Computed values

optB88-vdW//rev-vdW-DF2 predicts that the transfer of one hydrogen atom from CHC* to the surface, leaving C2*, on Al/Rh-terminated RhAl(110) at an initial coverage of 15.8 Al* per nm² (1.01 nm² of surface per periodic cell) (remark: not checked against measurements; the surface itself rearranges; an adsorbed state may be short-lived) has a reaction energy for separately adsorbed reactants and products of 0.65 eV.
HSE06 hybrid DFT predicts that N on O's site next to Ta on Hf's site in monoclinic HfO2 (space group P21/c) (on the O site with 3 Hf neighbours at a mean 2.08 Å, net spin 1 μB at charge +3 and 0 μB at charge +2, in a metastable form at charge +3) (remark: one charge is never the lowest (negative U); the pair isn't bound at some charges; such energies were too low in their lab check) has an Eem for electron capture at q = +3 (vertical, if radiative) of 3.08 eV and a vertical absorption energy for exciting an electron from the defect at charge +2 to the conduction band of 5.70 eV.
r2SCAN+rVV10 predicts that the band of the O-H stretch of weakly hydrogen-bonded OH bonded to Si (the higher in wavenumber of 2 such; one mode per cell) at the reacting site before the step O-SiMe3* + Sn(NMe2)4 → O-Sn(NMe2)3* + SiMe3(NMe2) (earlier: SiMe3(NMe2) binds at O-H and loses NMe2 as HNMe2) on SiO2(101) (α-cristobalite, 4.9 single silanols/nm²) (cell covering 1.6 square nanometres) (remark: not checked against measurements) has an infrared intensity per cell for polarization perpendicular to the surface of 1.1 km/mol.
RPBE//rev-vdW-DF2 gives the reaction SiHCl3* → SiHCl2* + Cl* on Si-terminated C54-TiSi2(111) precovered with 4.4 CH3CH(CH3)O per nm² (1.36 nm² cell) (remark: the layer has a lower arrangement that the search missed; the surface itself rearranges; counts from the reactant's rearranged layer; the search may have missed a lower arrangement of the layer; the barrier may be too low, as DFT didn't follow the whole path; a lower path may have been missed) an energy of the activated complex relative to the reactant in the gas phase of 2.75 eV.
r2SCAN+rVV10 gives one Ne atom in ZrSiO4 (amorphous) (at one cell's bottleneck, in a ring of 5 Zr, 4 Si and 9 O atoms, centred 2.06 Å from the nearest atom of the undisturbed glass, closest contact Ne to O 2.34 Å) (remark: not checked against measurements; a learned potential made the glass) a permeation energy barrier ΔE_perm (top of the easiest pathway through the glass, with the free gas as zero) of 0.77 eV, an activation energy for diffusion, from the most stable site to the top of the easiest path through the glass of 0.80 eV and a permeation-barrier zero-point correction ΔE_ZPE of 0.03 eV.
DD-PBE0 on HSE06 geometries gives a vacant oxygen site complexed with a substitutional indium impurity at the gallium site (Va_O–In_Ga) in beta-Ga2O3 (space group C2/m) (charge +1, spin 1/2, on the Ga site with 4 O at a mean 1.84 Å and the O site with 3 Ga at a mean 1.91 Å, about Cs symmetry, nucleus: Ga with 4 O at 1.82 to 1.92 Å, 5.6 Å from the atom with the most spin) (remark: this charge is never the stable one) a CQ(⁶⁹Ga) of 24.2 MHz and a Voronoi spin population of the atom of 0.003 electrons.
r2SCAN meta-GGA predicts that a hydrogen interstitial complexed with a substitutional carbon impurity at the silicon site (H_i–C_Si) in zinc-blende Si0.5Ge0.5 (an ordered alloy, charge 0, C3v symmetry, local vibrational mode: the 3rd highest of 4, 2-fold degenerate) has a harmonic frequency shift on replacing the defect's hydrogen with deuterium of -26.3 cm⁻¹, a harmonic isotopic frequency ratio ω_H/ωD (D substituted for the H atom of the defect) of 1.050 and a ¹²C→¹³C isotope shift of the harmonic frequency for the defect's C atom of -18.5 cm⁻¹.
HSE06-D3(BJ)//r2SCAN+rVV10 predicts that the etch step *Al + *NH2 + HBr(g) → *Al-Br + NH3(g) (HBr turning NH2 into NH3; once the site has reacted with 1 HBr) on AlN(10-10) surface with one terminal Al-F bond per top-layer Al and one terminal N-H bond per top-layer N (computational cell spanning 0.93 nm² in the surface plane) (remark: not checked against measurements; includes a rearrangement after desorption; includes the relief of any strain from the step before; the reference surface relaxed to a lower form) has an energy required to desorb the volatile reaction product of -2.04 eV.